First-principles data

DFT-r2SCAN predicts that Ta₄C₃ (R3m, #160) has an atomic volume of 12.3 Å^3/atom.
r2SCAN+rVV10 gives NaMo₃Te₃ (P6₃/m, #176) a calculated density of 6.76 g cm⁻³, a formation energy ΔEcp relative to the most competing phases of -62 meV/atom and a cohesive energy of 4.29 eV per atom.
LDA against the same structure gives CaCu4P2 (R-3m) (compare: structure) a LDA energy above the lower-energy polymorph in the trial report of 50 meV/atom.
r2SCAN+D4 gives (H₃O)NO₃ (hydronium nitrate) (R3, #146) an E_f of -0.72 eV per atom.